Computed values

Crystal	Symmetry	Case	Theory	Remark	Highest optical phonon frequency at Γ [cm-1]
Cs3FO4	I4/mmm, tetragonal	-	HSE06 hybrid DFT	without LO-TO splitting	1271
Cd3STe2	Imm2	-3% biaxial strain in the (001) plane	r2SCAN meta-GGA	without LO-TO splitting	264
N4Nb2TaV	Pmm2, orthorhombic	-	PET-OMAD-S (machine-learned potential)	without LO-TO splitting	610
CdPb2S4Sn	R3m, rhombohedral	-	GGA-PBEsol	without LO-TO splitting	240